amorphous Si3N4 with 4.3 NH2 and 4.3 NH per nm², etch step (*N)3Si(NH2) + HF(g) → (*N)2SiF(NH2) + *NH (HF breaking the Si-N back bond, with a neighbouring group of the surface as the proton's relay), at the Si that starts bonded to N at 1.72, N at 1.75, N at 1.77 and N at 1.77 Å, whose 1.77 Å bond breaks, 1.16 nm² cell
functional: r²SCAN+rVV10
remark: its edge-sharing tetrahedra may be unusually reactive; one patch of a glass that a learned potential made; one site of one small amorphous model; the surface is metastable, as it has a lower form
calculated electronic gap of the thin slab model with surface-bound products, counting surface states: 3.88 eV

amorphous SiO2 with 4.1 × 10¹⁴ OH groups/cm², reaction O-H* + Si2H6 → O-SiH2(SiH3)* + H2 (first ligand exchange), 1.45 nm² supercell
functional: HSE06-D3(BJ)//r²SCAN+rVV10
remark: one patch of a glass that a learned potential made
calculated energy gap of the unreacted thin slab including surface states: 7.32 eV
energy of the slab's highest occupied state with respect to vacuum prior to reaction: -9.09 eV
lowest unoccupied energy level of the starting slab with respect to vacuum: -1.78 eV
calculated thin-slab band gap with surface states for the activated complex: 5.07 eV
calculated thin-slab Eg including surface states after reaction and desorption of any gaseous byproduct: 6.35 eV
post-reaction HOMO level of the slab relative to E_vac (any gaseous by-product removed): -8.05 eV

H-covered Si(111) with one adatom bound to each topmost Si, etch step (*Si)SiH3 + HF(g) + H2O(g) → *SiH + H2O(g) + SiH3F(g) (HF breaking the last Si-Si back bond, with H2O as the proton's relay), 1.15 nm² surface cell
functional: HSE06-D3(BJ)//r²SCAN+rVV10
remark: its k-points omit Γ, so the gap may be too wide
calculated E_gap (thin slab, incl. surface states, before reaction): 1.85 eV
energy of the highest occupied state of the initial slab, referenced to vacuum: -5.28 eV
pre-reaction lowest unoccupied energy level of the slab with respect to vacuum: -3.43 eV
calculated electronic band gap of the thin slab in the transition structure, with surface states included: 1.84 eV
calculated Eg (thin slab with surface states, after the step, any gaseous product desorbed): 1.85 eV
E_HOMO of the reacted slab (E_vac = 0, any gas product removed): -5.27 eV

F-covered Ge(111) with one adatom bound to each topmost Ge, etch step (*Ge)2GeF2 + HF(g) → (*Ge)GeF3 + *GeH (HF breaking the Ge-Ge back bond; once the site has reacted with 1 F2), 1.25 nm² surface cell
functional: HSE06-D3(BJ)//r²SCAN+rVV10
remark: an adsorbed atom starts beneath the surface; its k-points omit Γ, so the gap may be too wide
calculated E_gap (thin slab, incl. surface states, before reaction): 1.84 eV
energy of the highest occupied state of the initial slab, referenced to vacuum: -7.87 eV
pre-reaction lowest unoccupied energy level of the slab with respect to vacuum: -6.03 eV

adsorbate-free AlN(10-10), etch step *AlBr2 + HBr(g) → *AlBr2-Br + H (on 1 N) (HBr splitting its H-Br bond; once the site has reacted with 2 HBr), 0.93 nm² surface cell
functional: r²SCAN+rVV10
remark: the reference surface relaxed to a lower form; the site starts with other ligands than the equation's
calculated E_gap (thin slab, incl. surface states, before reaction): 3.21 eV

(001)-oriented Si with an otherwise H-saturated 2×1 surface reconstruction, reaction F* + H* → HF(g) (recombinative desorption) at the two atoms of one dimer (Si-F and Ge-H), 2.36 nm² supercell
functional: HSE06-D3(BJ)//r²SCAN+rVV10
remark: its k-points omit Γ, so the gap may be too wide
calculated energy gap of the unreacted thin slab including surface states: 2.40 eV
energy of the slab's highest occupied state with respect to vacuum prior to reaction: -5.72 eV
lowest unoccupied energy level of the starting slab with respect to vacuum: -3.32 eV
calculated thin-slab band gap with surface states for the activated complex: 2.24 eV
calculated thin-slab Eg including surface states after reaction and desorption of any gaseous byproduct: 1.62 eV
post-reaction HOMO level of the slab relative to E_vac (any gaseous by-product removed): -5.46 eV

clean (110) surface of InP, reaction H2S(g) → SH* + H* (dissociative adsorption; SH goes to the In atom and H to the P atom) at two top atoms that surface each other across a trough (bare In and bare P), 1.47 nm² supercell
functional: HSE06-D3(BJ)//r²SCAN+rVV10
remark: its k-points omit Γ, so the gap may be too wide
calculated energy gap of the unreacted thin slab including surface states: 2.37 eV
energy of the slab's highest occupied state with respect to vacuum prior to reaction: -5.83 eV
lowest unoccupied energy level of the starting slab with respect to vacuum: -3.46 eV
calculated thin-slab band gap with surface states for the activated complex: 2.37 eV
calculated E_gap (thin slab, incl. surface states, products adsorbed): 2.30 eV